Relaxed structures from a DFT study of these cases:
- a regular Ge-Ge bond with added F near the interface of GeO2 on Ge(001)
- a regular Ge-Ge bond near the interface of GeO2 on Ge(001)

They can include metastable forms and reference structures, such as a clean host or a free molecule. Learned potentials proposed many of the starting structures, and made any amorphous part.

A periodic cell (FGe124H6O63, charge -1), relaxed in r2SCAN:
194
Lattice="11.3532 0 0 0 11.3532 0 0.4811 -0.3806 28.5721" pbc="T T T"
O 4.996 4.826 0.111
H 4.336 9.285 0.055
O 5.788 0.56 0.574
O 3.153 2.818 0.823
O 8.575 8.224 0.785
H 11.135 5.422 1.015
Ge 7.208 1.359 1.309
Ge 2.03 7.429 1.281
Ge 9.759 9.466 1.316
Ge 1.963 1.642 1.454
Ge 4.273 4.019 1.516
Ge 10.174 4.353 1.53
Ge 3.856 9.165 1.484
Ge 7.446 7.108 1.656
Ge 2.935 5.625 2.748
Ge 0.19 8.384 2.655
Ge 3.047 11.169 2.712
Ge 8.595 11.181 2.651
Ge 0.17 2.744 2.759
Ge 5.91 2.777 2.829
Ge 5.726 8.349 2.855
Ge 8.733 5.588 3.024
Ge 10.061 1.255 4.09
Ge 1.515 9.867 4.15
Ge 4.484 1.246 4.162
Ge 1.542 4.19 4.197
Ge 7.177 9.851 4.172
Ge 7.251 4.159 4.316
Ge 4.389 6.9 4.276
Ge 10.209 7.036 4.267
Ge 3.011 2.714 5.534
Ge 8.697 2.679 5.604
Ge 2.952 8.411 5.584
Ge 8.667 8.448 5.568
Ge 0.104 11.246 5.588
Ge 5.803 5.535 5.712
Ge 0.19 5.573 5.69
Ge 5.844 11.244 5.664
Ge 1.559 1.321 6.97
Ge 10.091 4.126 7.037
Ge 7.26 7.016 7.012
Ge 4.389 9.811 7.023
Ge 10.058 9.837 7.04
Ge 7.275 1.299 7.063
Ge 4.385 4.091 7.066
Ge 1.596 6.994 7.078
Ge 2.963 -0.104 8.403
Ge 0.168 2.716 8.444
Ge 8.655 5.57 8.415
Ge 5.827 8.404 8.447
Ge 11.486 8.406 8.445
Ge 8.671 -0.113 8.492
Ge 5.832 2.701 8.466
Ge 2.997 5.548 8.485
Ge 7.245 4.165 9.843
Ge 1.572 9.824 9.84
Ge 4.377 1.289 9.854
Ge 10.111 1.304 9.888
Ge 1.564 4.124 9.896
Ge 4.432 6.973 9.886
Ge 10.06 6.977 9.855
Ge 7.232 9.82 9.893
Ge 8.687 2.779 11.246
Ge 5.768 -0.125 11.278
Ge 11.534 -0.138 11.286
Ge 2.994 2.7 11.317
Ge 5.83 5.537 11.302
Ge 11.48 5.563 11.267
Ge 3.004 8.425 11.265
Ge 8.647 8.381 11.3
Ge 7.183 1.388 12.581
Ge 1.567 6.993 12.642
Ge 1.603 1.238 12.741
Ge 4.4 4.141 12.747
Ge 10.088 4.165 12.722
Ge 7.218 6.956 12.729
Ge 10.112 9.796 12.69
Ge 4.381 9.824 12.76
Ge 8.573 -0.079 13.888
Ge 11.535 2.699 14.069
Ge 2.938 5.587 14.1
Ge 11.513 8.318 14.13
Ge 5.816 2.702 14.16
Ge 8.671 5.596 14.156
Ge 5.78 8.368 14.151
Ge 2.984 -0.159 14.272
Ge 9.989 1.271 15.308
Ge 7.35 9.791 15.358
Ge 1.594 4.103 15.506
Ge 7.224 4.177 15.552
Ge 4.268 7.01 15.614
Ge 10.068 6.996 15.624
Ge 4.476 1.243 15.67
Ge 1.552 9.678 15.667
Ge 9.337 9.147 16.631
Ge 11.339 -0.129 16.715
F 1.348 1.129 16.684
Ge 8.906 2.891 16.75
Ge 3.281 3.008 16.949
Ge 11.303 5.277 16.861
Ge 5.616 5.453 16.896
Ge 6.023 11.108 16.868
O 10.069 4.082 17.306
Ge 2.953 8.38 17.276
O 4.489 4.223 17.511
H 6.888 0.607 17.797
H 0.549 5.619 18.209
O 6.331 6.42 18.224
O 8.415 8.872 18.176
O 8.439 2.155 18.307
O 10.801 0.218 18.383
Ge 4.696 9.733 18.381
O 2.558 2.558 18.498
O 2.106 7.396 18.576
O 3.969 -0.248 19.253
O 10.672 7.497 19.342
O 6.83 3.954 19.602
O 1.14 9.724 19.626
Ge 9.212 8.449 19.655
O 5.487 8.754 19.654
Ge 8.314 3.016 19.808
Ge 6.377 7.252 19.764
Ge 0.96 7.989 19.771
Ge 11.136 10.804 19.896
Ge 2.705 3.048 20.146
O 9.75 3.942 20.143
O 3.938 4.261 20.351
O 7.979 7.523 20.458
O 9.777 9.872 20.526
O 1.244 3.849 20.65
Ge 5.606 4.451 20.768
Ge 4.021 0.256 20.909
O 11.63 0.691 20.996
O 5.749 6.173 21.022
O 2.988 1.634 21.133
O 8.103 1.907 21.146
O 5.668 0.665 21.35
Ge 11.008 3.889 21.349
O 1.235 7.58 21.458
O 3.509 10.27 21.901
Ge 6.637 1.903 22.102
O 10.844 5.414 22.149
O 5.951 3.514 22.209
O 10.709 2.713 22.6
O 5.693 8.452 22.575
Ge 11.292 1.071 22.66
Ge 0.412 6.74 22.765
O 10.111 -0.045 23.244
Ge 4.424 9.528 23.178
O 10.447 7.582 23.613
O 1.328 0.985 23.723
O 7.047 1.51 23.739
O 3.437 2.881 23.659
O 7.705 6.432 23.69
Ge 6.115 7.189 23.741
O 4.665 6.159 23.932
O 1.695 6.277 23.872
H 3.925 3.611 24.058
O 3.226 8.649 24.099
O 5.034 10.841 24.167
Ge 3.181 6.956 24.527
Ge 6.585 0.097 24.642
Ge 2.12 2.262 24.615
Ge 9.238 6.738 24.592
O 7.94 10.341 24.614
Ge 9.54 -0.287 24.883
O 0.99 3.565 24.879
O 10.031 5.26 25.11
O 6.023 8.226 25.168
O 10.469 9.774 25.579
H 9.514 0.977 25.717
Ge 11.233 4.325 25.975
O 8.731 7.627 26.029
O 2.803 1.559 26.064
O 6.444 0.675 26.291
O 3.089 6.709 26.261
Ge 7.085 8.005 26.521
O 1.697 10.212 26.462
O 10.38 3.017 26.786
O 0.468 7.739 26.908
Ge 11.535 9.456 26.894
Ge 2.658 0.164 27.086
O 0.856 5.115 27.206
O 6.384 6.6 27.281
Ge 1.747 6.633 27.417
O 6.903 9.447 27.497
O 4.199 10.773 27.452
Ge 5.94 10.934 27.546
O 8.106 4.343 27.65
Ge 9.353 3.224 28.208
Ge 6.942 5.407 28.441
O 10.82 9.919 28.428
O 1.776 0.631 28.522
O 8.606 1.647 28.511

A periodic cell (FGe124H6O63, charge -1), relaxed in r2SCAN:
194
Lattice="11.3532 0 0 0 11.3532 0 0.4811 -0.3806 28.5721" pbc="T T T"
O 5.001 4.82 0.115
H 4.346 9.281 0.058
O 5.814 0.508 0.563
O 3.154 2.817 0.826
O 8.576 8.235 0.785
H 11.138 5.418 1.009
Ge 7.208 1.35 1.297
Ge 2.031 7.428 1.277
Ge 9.762 9.473 1.318
Ge 1.962 1.644 1.455
Ge 4.275 4.019 1.52
Ge 10.173 4.352 1.524
Ge 3.857 9.166 1.483
Ge 7.442 7.115 1.641
Ge 2.938 5.629 2.749
Ge 0.193 8.386 2.653
Ge 3.045 11.17 2.711
Ge 8.601 11.187 2.653
Ge 0.17 2.748 2.76
Ge 5.91 2.769 2.823
Ge 5.728 8.352 2.853
Ge 8.728 5.591 3.012
Ge 10.064 1.26 4.095
Ge 4.482 1.246 4.162
Ge 1.542 4.194 4.197
Ge 1.516 9.869 4.152
Ge 7.179 9.856 4.17
Ge 7.252 4.158 4.309
Ge 4.391 6.904 4.277
Ge 10.205 7.037 4.261
Ge 3.012 2.718 5.535
Ge 8.699 2.686 5.606
Ge 2.954 8.415 5.587
Ge 8.667 8.45 5.566
Ge 0.105 11.248 5.593
Ge 5.807 5.537 5.711
Ge 0.189 5.578 5.689
Ge 5.845 11.248 5.665
Ge 1.56 1.328 6.974
Ge 10.092 4.134 7.041
Ge 7.263 7.021 7.015
Ge 4.392 9.815 7.027
Ge 10.055 9.839 7.041
Ge 7.276 1.304 7.064
Ge 4.386 4.095 7.066
Ge 1.597 6.998 7.079
Ge 2.969 -0.095 8.406
Ge 8.659 5.579 8.422
Ge 11.48 8.404 8.448
Ge 8.668 -0.111 8.495
Ge 0.171 2.728 8.451
Ge 5.835 2.709 8.468
Ge 3.001 5.555 8.487
Ge 5.833 8.412 8.453
Ge 7.246 4.176 9.848
Ge 1.567 9.829 9.829
Ge 4.384 1.298 9.858
Ge 10.111 1.31 9.886
Ge 1.567 4.14 9.906
Ge 4.441 6.977 9.888
Ge 10.063 6.979 9.875
Ge 7.232 9.828 9.908
Ge 8.681 2.779 11.245
Ge 2.993 8.424 11.247
Ge 5.765 -0.115 11.296
Ge 11.535 -0.132 11.28
Ge 3.005 2.717 11.316
Ge 5.842 5.549 11.318
Ge 11.48 5.565 11.299
Ge 8.651 8.39 11.316
Ge 7.183 1.404 12.6
Ge 1.612 1.25 12.722
Ge 10.075 4.147 12.739
Ge 1.573 7.014 12.661
Ge 4.352 9.821 12.744
Ge 10.118 9.81 12.699
Ge 4.408 4.152 12.759
Ge 7.231 6.968 12.755
Ge 8.648 0.002 13.899
Ge 11.534 2.667 14.076
Ge 2.957 5.609 14.111
Ge 5.746 8.379 14.136
Ge 5.835 2.737 14.188
Ge 8.68 5.584 14.183
Ge 0.255 8.432 14.153
Ge 2.966 -0.15 14.263
Ge 7.266 9.915 15.254
Ge 10.107 1.203 15.426
Ge 1.601 4.091 15.473
Ge 10.239 6.945 15.531
Ge 4.477 1.235 15.637
Ge 7.241 4.191 15.622
Ge 4.278 7.028 15.641
Ge 1.496 9.861 15.793
Ge 8.752 8.566 16.564
F 7.429 7.197 16.669
Ge 8.935 2.857 16.763
Ge 10.684 10.607 16.792
Ge 5.997 -0.226 16.89
Ge 3.288 2.994 16.892
Ge 11.349 5.235 16.89
Ge 5.627 5.498 16.967
O 10.045 4.115 17.299
Ge 2.929 8.414 17.26
O 4.507 4.16 17.393
H 6.881 0.641 17.783
H 0.576 5.585 18.241
O 8.408 9.047 18.25
O 8.44 2.145 18.323
O 10.782 0.143 18.379
O 2.489 2.543 18.422
Ge 4.692 9.714 18.396
O 2.069 7.413 18.539
O 5.783 6.212 18.597
O 3.968 -0.249 19.243
O 10.64 7.511 19.297
O 6.934 4.022 19.654
Ge 9.189 8.451 19.68
O 5.521 8.809 19.706
O 1.126 9.717 19.679
Ge 8.359 3.004 19.829
Ge 0.934 7.984 19.754
Ge 6.29 7.254 19.902
Ge 11.103 10.783 19.921
Ge 2.734 3.041 20.075
O 9.85 3.856 20.103
O 4.003 4.232 20.218
O 7.97 7.449 20.414
O 1.313 3.869 20.649
O 9.773 9.828 20.602
Ge 5.634 4.471 20.756
Ge 4.032 0.249 20.9
O 11.608 0.693 20.99
O 3.01 1.643 21.083
O 8.119 1.906 21.171
O 5.793 6.163 21.236
O 5.685 0.635 21.341
Ge 11.07 3.864 21.34
O 1.22 7.534 21.426
O 3.503 10.284 21.907
Ge 6.632 1.891 22.094
O 10.843 5.39 22.12
O 5.904 3.479 22.18
O 5.669 8.443 22.528
O 10.766 2.713 22.613
Ge 11.308 1.059 22.668
Ge 0.39 6.725 22.747
Ge 4.42 9.519 23.174
O 10.117 -0.045 23.253
O 3.442 2.862 23.65
O 7.687 6.377 23.632
Ge 6.08 7.113 23.632
O 10.407 7.564 23.568
O 1.348 0.965 23.726
O 7.029 1.51 23.738
O 4.611 6.119 23.885
O 1.657 6.284 23.878
H 3.909 3.624 24.014
O 3.211 8.637 24.077
O 5.033 10.815 24.18
Ge 9.206 6.706 24.547
Ge 3.161 6.946 24.512
Ge 6.58 0.094 24.64
Ge 2.128 2.256 24.612
O 7.933 10.337 24.602
Ge 9.534 -0.301 24.886
O 1.004 3.562 24.882
O 10.031 5.246 25.075
O 5.994 8.149 25.079
O 10.451 9.75 25.582
H 9.505 0.956 25.73
Ge 11.229 4.322 25.959
O 8.691 7.594 25.979
O 2.808 1.561 26.067
O 3.078 6.706 26.249
O 6.436 0.67 26.289
Ge 7.037 7.967 26.447
O 1.679 10.228 26.453
O 10.374 3.016 26.774
O 0.465 7.744 26.924
Ge 11.527 9.458 26.896
Ge 2.649 0.168 27.087
O 0.839 5.119 27.197
O 6.352 6.579 27.252
Ge 1.742 6.629 27.411
O 6.855 9.411 27.422
O 4.186 10.774 27.464
Ge 5.93 10.914 27.53
O 8.109 4.35 27.643
Ge 9.351 3.225 28.198
Ge 6.936 5.413 28.423
O 10.816 9.931 28.43
O 1.769 0.637 28.524
O 8.598 1.65 28.501

A periodic cell (FGe124H6O63, charge -1), relaxed in r2SCAN:
194
Lattice="11.3532 0 0 0 11.3532 0 0.4811 -0.3806 28.5721" pbc="T T T"
O 4.997 4.835 0.114
H 4.354 9.288 0.059
O 5.799 0.546 0.579
O 3.156 2.819 0.829
O 8.578 8.232 0.786
H 11.146 5.42 1.011
Ge 7.212 1.359 1.311
Ge 2.036 7.431 1.276
Ge 9.762 9.475 1.313
Ge 1.97 1.647 1.476
Ge 4.277 4.023 1.518
Ge 10.182 4.354 1.529
Ge 3.864 9.17 1.484
Ge 7.45 7.115 1.655
Ge 0.199 8.394 2.651
Ge 3.061 11.173 2.721
Ge 8.606 11.188 2.656
Ge 0.177 2.754 2.77
Ge 5.917 2.782 2.829
Ge 2.943 5.632 2.751
Ge 5.734 8.356 2.858
Ge 8.742 5.594 3.02
Ge 10.072 1.262 4.096
Ge 4.496 1.252 4.168
Ge 1.552 4.199 4.204
Ge 1.527 9.872 4.153
Ge 7.187 9.857 4.177
Ge 7.263 4.165 4.314
Ge 4.399 6.906 4.278
Ge 10.218 7.043 4.263
Ge 3.022 2.72 5.539
Ge 8.71 2.688 5.607
Ge 2.966 8.419 5.587
Ge 8.678 8.451 5.571
Ge 0.122 11.256 5.591
Ge 5.818 5.542 5.712
Ge 0.2 5.585 5.693
Ge 5.859 11.253 5.67
Ge 1.579 1.327 6.983
Ge 10.106 4.134 7.04
Ge 7.274 7.02 7.021
Ge 4.404 9.818 7.028
Ge 10.072 9.846 7.034
Ge 7.291 1.308 7.067
Ge 4.399 4.098 7.065
Ge 1.61 7.005 7.08
Ge 2.991 -0.094 8.418
Ge 0.188 2.73 8.449
Ge 8.675 5.576 8.425
Ge 0.147 8.421 8.442
Ge 8.689 -0.107 8.491
Ge 5.846 2.711 8.466
Ge 3.013 5.558 8.482
Ge 5.845 8.416 8.454
Ge 7.261 4.165 9.848
Ge 1.586 9.834 9.842
Ge 4.412 1.3 9.871
Ge 10.135 1.306 9.884
Ge 1.586 4.142 9.901
Ge 4.445 6.981 9.886
Ge 10.082 6.994 9.856
Ge 7.252 9.834 9.9
Ge 8.699 2.761 11.241
Ge 0.204 -0.126 11.296
Ge 5.821 -0.102 11.306
Ge 3.016 2.714 11.313
Ge 5.845 5.545 11.301
Ge 11.515 5.604 11.27
Ge 3.008 8.425 11.263
Ge 8.676 8.402 11.303
Ge 1.631 1.262 12.739
Ge 7.261 1.371 12.652
Ge 4.425 4.144 12.746
Ge 10.108 4.171 12.669
Ge 1.583 7.026 12.688
Ge 7.236 6.977 12.718
Ge 4.383 9.843 12.734
Ge 10.141 9.798 12.709
Ge 8.731 -0.033 13.993
Ge 11.521 2.713 14.034
Ge 2.972 5.6 14.103
Ge 8.666 5.553 14.105
Ge 5.763 8.373 14.121
Ge 5.861 2.719 14.16
Ge 0.251 8.443 14.192
Ge 2.985 -0.174 14.265
Ge 7.263 9.887 15.3
Ge 10.232 1.214 15.473
Ge 1.622 4.083 15.47
Ge 10.197 6.873 15.483
Ge 4.509 1.239 15.62
Ge 7.266 4.167 15.579
Ge 4.273 7.038 15.626
Ge 1.458 9.92 15.834
Ge 8.885 8.611 16.532
Ge 8.965 2.844 16.738
Ge 3.349 3.017 16.885
Ge 11.347 5.214 16.875
Ge 5.642 5.479 16.907
Ge 5.974 11.109 16.926
Ge 0.784 0.728 17.017
F 10.201 9.713 17.012
Ge 2.885 8.403 17.233
O 10.07 4.083 17.334
O 4.509 4.236 17.488
H 6.88 0.592 17.827
O 8.182 8.51 18.149
H 0.563 5.607 18.216
O 8.421 2.146 18.293
O 6.281 6.378 18.307
O 2.651 2.489 18.436
Ge 4.627 9.692 18.402
O 11.109 0.602 18.525
O 2.069 7.335 18.504
O 10.593 7.427 19.332
O 3.889 11.073 19.262
O 1.064 9.641 19.411
O 6.778 3.921 19.59
Ge 9.156 8.413 19.604
Ge 0.903 7.928 19.682
O 5.442 8.749 19.685
Ge 8.272 3.001 19.794
Ge 6.362 7.268 19.815
Ge 11.177 10.813 19.809
Ge 2.706 3.05 20.077
O 9.678 3.965 20.153
O 9.673 9.974 20.21
O 3.901 4.294 20.325
O 1.179 3.814 20.417
O 7.941 7.598 20.555
Ge 5.574 4.449 20.761
Ge 3.967 0.255 20.909
O 2.962 1.664 21.106
O 8.06 1.893 21.133
O 5.757 6.161 21.068
O 0.485 0.272 21.191
O 5.622 0.65 21.332
Ge 11.014 3.842 21.266
O 1.176 7.567 21.384
O 3.46 10.289 21.926
Ge 6.594 1.886 22.086
O 5.888 3.489 22.193
O 10.902 5.318 22.156
O 10.782 2.592 22.444
O 5.653 8.462 22.564
Ge 11.322 0.954 22.685
Ge 0.394 6.716 22.713
Ge 4.392 9.536 23.185
O 10.018 -0.012 23.28
O 10.407 7.546 23.538
O 7.009 1.501 23.724
O 3.393 2.827 23.668
O 7.671 6.416 23.664
Ge 6.082 7.178 23.707
O 1.279 0.932 23.845
O 1.675 6.291 23.835
O 4.63 6.152 23.9
H 3.888 3.57 24.036
O 3.198 8.652 24.105
O 5.002 10.838 24.185
Ge 3.157 6.955 24.51
Ge 9.207 6.73 24.555
Ge 6.553 0.103 24.651
Ge 2.08 2.251 24.657
O 7.899 10.335 24.655
Ge 9.501 -0.295 24.924
O 0.955 3.572 24.857
O 10.001 5.262 25.101
O 5.987 8.202 25.146
O 10.473 9.762 25.558
H 9.473 0.939 25.8
Ge 11.208 4.333 25.964
O 8.709 7.638 25.982
O 2.766 1.601 26.13
O 3.068 6.687 26.241
O 6.41 0.695 26.296
Ge 7.065 8.008 26.489
O 1.688 10.226 26.474
O 10.365 3.02 26.779
O 0.465 7.745 26.913
Ge 11.527 9.46 26.89
Ge 2.64 0.176 27.115
O 0.832 5.119 27.197
O 6.385 6.605 27.275
Ge 1.738 6.628 27.41
O 6.881 9.449 27.468
O 4.185 10.786 27.474
Ge 5.928 10.94 27.548
O 8.108 4.35 27.658
Ge 9.352 3.227 28.21
Ge 6.942 5.418 28.44
O 10.797 9.928 28.416
O 8.603 1.65 28.512
O 1.764 0.615 28.563

A periodic cell (FGe124H6O63, net moment 1 μB), relaxed in r2SCAN:
194
Lattice="11.3532 0 0 0 11.3532 0 0.4811 -0.3806 28.5721" pbc="T T T"
O 5.007 4.826 0.115
H 4.351 9.282 0.059
O 5.795 0.555 0.59
O 3.161 2.822 0.831
O 8.581 8.231 0.79
H 11.15 5.422 1.021
Ge 7.214 1.364 1.313
Ge 2.033 7.434 1.281
Ge 9.764 9.475 1.316
Ge 1.972 1.647 1.461
Ge 4.281 4.024 1.519
Ge 10.185 4.353 1.526
Ge 3.864 9.167 1.485
Ge 7.454 7.112 1.655
Ge 2.944 5.633 2.749
Ge 0.199 8.394 2.656
Ge 3.06 11.174 2.712
Ge 8.606 11.188 2.655
Ge 0.179 2.75 2.764
Ge 5.919 2.784 2.833
Ge 5.736 8.354 2.855
Ge 8.745 5.59 3.019
Ge 10.075 1.261 4.095
Ge 4.496 1.25 4.163
Ge 1.553 4.197 4.198
Ge 1.529 9.876 4.152
Ge 7.186 9.855 4.172
Ge 7.266 4.166 4.316
Ge 4.4 6.907 4.277
Ge 10.218 7.039 4.263
Ge 3.024 2.721 5.533
Ge 8.712 2.686 5.606
Ge 2.965 8.419 5.584
Ge 8.674 8.447 5.565
Ge 0.121 11.254 5.593
Ge 5.819 5.544 5.711
Ge 0.202 5.58 5.689
Ge 5.858 11.249 5.665
Ge 1.579 1.332 6.978
Ge 10.108 4.132 7.039
Ge 7.276 7.018 7.024
Ge 4.406 9.816 7.025
Ge 10.066 9.839 7.027
Ge 7.291 1.304 7.061
Ge 4.401 4.099 7.06
Ge 1.609 7.002 7.076
Ge 2.986 -0.096 8.408
Ge 8.673 5.568 8.426
Ge 11.486 8.409 8.434
Ge 8.69 -0.112 8.484
Ge 0.189 2.731 8.453
Ge 5.85 2.711 8.458
Ge 3.019 5.56 8.477
Ge 5.844 8.413 8.454
Ge 1.57 9.828 9.817
Ge 4.409 1.302 9.853
Ge 10.132 1.302 9.879
Ge 1.59 4.152 9.899
Ge 7.262 4.156 9.852
Ge 4.447 6.978 9.888
Ge 10.078 6.981 9.863
Ge 7.256 9.829 9.896
Ge 8.699 2.743 11.248
Ge 2.975 8.421 11.238
Ge 0.201 -0.134 11.283
Ge 5.808 -0.105 11.281
Ge 3.027 2.724 11.304
Ge 5.855 5.543 11.3
Ge 11.51 5.59 11.285
Ge 8.664 8.385 11.308
Ge 7.239 1.356 12.644
Ge 1.628 1.266 12.713
Ge 4.435 4.146 12.748
Ge 10.106 4.15 12.685
Ge 1.573 7.028 12.698
Ge 7.233 6.963 12.736
Ge 4.357 9.839 12.68
Ge 10.145 9.791 12.696
Ge 8.66 -0.115 13.965
Ge 11.566 2.713 14.05
Ge 2.97 5.595 14.101
Ge 8.72 5.573 14.123
Ge 5.704 8.381 14.069
Ge 3.06 -0.086 14.219
Ge 5.88 2.734 14.17
Ge 11.568 8.433 14.208
Ge 7.236 9.785 15.301
Ge 10.052 1.313 15.356
Ge 1.635 4.104 15.496
Ge 7.272 4.213 15.578
Ge 10.191 6.914 15.585
Ge 4.275 7.032 15.616
Ge 4.559 1.262 15.665
Ge 1.686 9.825 15.696
Ge 8.236 7.994 16.567
Ge 11.303 -0.178 16.767
Ge 8.924 2.902 16.796
Ge 3.357 3.034 16.914
Ge 11.367 5.23 16.913
Ge 5.654 5.503 16.914
Ge 6.027 11.088 16.913
F 10.265 9.744 17.025
Ge 2.963 8.396 17.291
O 10.117 4.06 17.354
O 4.511 4.261 17.497
H 6.956 0.564 17.795
O 8.164 8.763 18.171
O 8.452 2.137 18.331
H 0.593 5.596 18.258
O 6.312 6.432 18.298
O 11.173 0.519 18.385
O 2.56 2.498 18.405
Ge 4.686 9.723 18.433
O 2.031 7.415 18.523
O 3.934 -0.251 19.261
O 10.592 7.533 19.306
O 6.784 3.921 19.583
Ge 9.146 8.501 19.589
O 1.09 9.733 19.559
Ge 0.89 8.007 19.732
O 5.438 8.752 19.724
Ge 8.274 3.005 19.832
Ge 6.367 7.275 19.847
Ge 11.16 10.892 19.833
Ge 2.666 3.014 20.07
O 9.687 3.96 20.164
O 9.668 10.047 20.239
O 3.898 4.236 20.275
O 1.175 3.802 20.492
O 7.969 7.602 20.526
Ge 5.557 4.43 20.746
Ge 3.988 0.251 20.923
O 11.651 0.652 21.047
O 5.735 6.144 21.049
O 2.948 1.633 21.094
O 8.066 1.901 21.168
O 5.638 0.661 21.34
Ge 10.996 3.88 21.315
O 1.173 7.615 21.416
O 3.481 10.268 21.913
Ge 6.593 1.895 22.115
O 10.873 5.411 22.1
O 5.885 3.498 22.19
O 10.723 2.718 22.582
O 5.67 8.441 22.579
Ge 11.272 1.067 22.691
Ge 0.395 6.751 22.742
Ge 4.407 9.523 23.187
O 10.06 -0.026 23.252
O 3.416 2.844 23.647
O 10.42 7.577 23.583
O 7.687 6.424 23.692
O 1.292 0.975 23.77
O 7.002 1.518 23.752
O 1.688 6.288 23.83
Ge 6.098 7.181 23.752
O 4.648 6.153 23.935
H 3.929 3.563 24.035
O 3.209 8.648 24.108
O 5.015 10.842 24.165
Ge 3.164 6.952 24.524
Ge 2.108 2.258 24.635
Ge 9.224 6.737 24.586
O 7.917 10.345 24.628
Ge 6.56 0.099 24.659
Ge 9.516 -0.286 24.901
O 1 3.582 24.886
O 10.035 5.264 25.088
O 6.009 8.227 25.172
O 10.469 9.777 25.568
H 9.491 0.971 25.745
Ge 11.225 4.33 25.973
O 8.724 7.634 26.019
O 2.801 1.565 26.083
O 6.422 0.68 26.305
O 3.064 6.691 26.253
Ge 7.08 8.011 26.521
O 1.693 10.219 26.469
O 10.372 3.016 26.776
O 0.459 7.747 26.91
Ge 11.528 9.464 26.893
Ge 2.653 0.167 27.101
O 0.827 5.123 27.218
O 6.384 6.605 27.283
Ge 1.731 6.634 27.418
O 6.901 9.452 27.499
O 4.192 10.774 27.477
Ge 5.934 10.935 27.562
O 8.118 4.354 27.652
Ge 9.357 3.226 28.205
Ge 6.948 5.413 28.44
O 10.81 9.93 28.425
O 1.772 0.634 28.538
O 8.604 1.652 28.513
